Simulation summary

intermetallic MnCu3 (Pm-3m, No. 221)
functional: LDA
remark: not the ground state; doubtful
mean Fermi velocity ⟨v_F⟩: 2.712 10⁵ m/s

W3TaS2Se6 (Pm, No. 6), uniaxial [001] strain of +1.5%, laterally clamped
functional: PBE+D3(BJ)
average nearest-neighbor distance ⟨d_NN⟩: 2.504 Å
minimum first-shell distance around S: 2.427 Å
longest S bond length in the first coordination shell: 2.428 Å

Hf2ZrTiO8 (C222)
functional: PBEsol
remark: without LO-TO splitting
maximum zone-center phonon frequency (no LO-TO splitting): 823 1/cm

CoPd2NiGe4 (cobalt palladium nickel germanide) (Pm, No. 6), at 3 gigapascals
functional: MACE-MPA-0 (machine-learned potential)
volume per atom: 14.6 Å^3/atom

Pb5S4Se (I-4m2, No. 119)
functional: PBEsol
calculated lowest direct band-gap energy E_dir: 0.562 eV

Ge3SiO8 (P2/m), +0.8% uniaxial strain along [001]
functional: GLLB-SC
calculated bandgap energy: 3.77 eV

PbCdSSe (P3m1, No. 156), in the CdHgSSe lattice
functional: PBE
electron effective mass m*: 0.21 m₀

LiPbAlAs2 (lithium lead aluminum arsenide) (Pmmm, No. 47)
functional: LDA
volume per atom: 24.3 Å^3/atom